First-principles data

atomic Si adsorbed on Si-terminated C54-TiSi2(111) precovered with 8.8 Si per nm², 1.36 nm² cell by r2SCAN+rVV10//rev-vdW-DF2 (remark: the same calculation in rev-vdW-DF2 missed its lab check on clean surfaces) -> ΔE_form (ref. SiH4(g) and H2(g)) 0.58 eV